Simulation summary

Zn2 cluster adsorbed on clean MgO(100), lowest-energy flat-lying configuration
functional: r²SCAN+rVV10
shortest intracluster Zn–Zn distance: 2.87 angstrom
shortest distance to a surface O atom: 2.48 angstrom
Q_Bader of the cluster: -0.07 e
net spin magnetisation of the cluster by Hirshfeld partitioning: 0.0 μ_B
adhesion energy of the cluster to the support, without cluster relaxation energy (positive = attractive): 0.62 eV

Zn_5 cluster on Si(100)-(2×1) with H on both dimer atoms, one apiece, lowest-energy flat-lying configuration
functional: r²SCAN+rVV10
shortest intracluster Zn–Zn distance: 2.52 angstrom
shortest distance to a surface H atom: 2.41 angstrom
Q_Bader of the cluster: 0.52 e
net spin magnetisation of the cluster by Hirshfeld partitioning: 0.0 μ_B
adhesion energy of the cluster to the support, without cluster relaxation energy (positive = attractive): 2.10 eV

4-atom Zn cluster on clean beta-phase Si₃N₄(0001), energetically best mounded or standing shape
functional: r²SCAN+rVV10
remark: the surface is metastable, as it has a lower form
shortest intracluster Zn–Zn distance: 2.60 angstrom
shortest distance to a surface N atom: 1.91 angstrom
Q_Bader of the cluster: 1.50 e
net spin magnetisation of the cluster by Hirshfeld partitioning: 0.0 μ_B
adhesion energy of the cluster to the support, without cluster relaxation energy (positive = attractive): 7.09 eV

Zn5/Ag(111), energetically best mounded or standing shape
functional: r²SCAN+rVV10
shortest intracluster Zn–Zn distance: 2.49 angstrom
shortest distance to a surface Ag atom: 2.64 angstrom
Q_Bader of the cluster: 0.62 e
net spin magnetisation of the cluster by Hirshfeld partitioning: 0.0 μ_B
adhesion energy of the cluster to the support, without cluster relaxation energy (positive = attractive): 5.52 eV